DFT results

At the LAK on r2SCAN geometries level, a Zn atom (bonded to 4 O; 3.59 Å from the defect) at interstitial H (charge -1; as a hydroxyl; nearest metals Ga at 2.4 Å, Zn at 2.5 Å, Ga at 3.1 Å, Ga at 3.6 Å and Zn at 3.6 Å) in amorphous InGaZnO4 of low density (5.24 g/cm³) (remark: such values missed their lab check; a learned potential made the glass; it may ionize in a larger cell; metals trap two of the electrons, and in HSE06 such forms are almost never as stable as charge +1; includes a lasting rearrangement of the glass) shows a ⁶⁷Zn C_Q of 22.2 MHz.